Calculated properties

PET-OMat-S (machine-learned potential) gives Ni₂P [Pnma] a formation energy of -0.5 eV per atom. In the lab, Ni2P (P-62m) shows a formation enthalpy of -44 kcal/mol, or -0.636 eV/atom (298 K).
DFT (PBEsol) predicts that Hf₃NiSi₄ [Pm] has a formation energy of -0.6 eV per atom.
PBE+U predicts that Rb₄NiFe₂O₆ [C2/m] has a formation energy of -1.5 eV per atom.
vdW-DF2 gives Li₂TlAl [Fm3̄m] a formation energy of -0.1 eV per atom.
rev-vdW-DF2 predicts that ordered ReS₀.₅Te₁.₅ [P3m1] has a formation energy of 0.1 eV per atom.
DFT (LDA) predicts that Ga₃Al₃PAs₅ [P3m1] has a formation energy of -0.4 eV per atom.
DFT (r2SCAN) predicts that α-Ga4GeO8 [C2/m] has a formation energy of -2.1 eV per atom.
DFT (PBE) predicts that InBP₂ [P3m1] has a formation energy of 0.2 eV per atom.
DFT (PBE) gives VMoAs₂ [P6̄m2] a formation energy of -0.1 eV per atom.
DFT (PBEsol) predicts that MgNi4PbSi2 [P-6m2] has a formation energy of -0.4 eV per atom.
DFT (r2SCAN) gives In₂GeSiO₇ [Cm] (remark: doubtful: it includes the strain energy of another functional's geometry) a formation energy of -2.2 eV per atom.
PET-OMAD-S+D3(BJ) (machine-learned potential) gives NaSH [P4/nmm] a formation energy of -0.8 eV per atom. Experiment gives NaSH (R-3m) a formation enthalpy of -237.23 kJ/mol (298 K).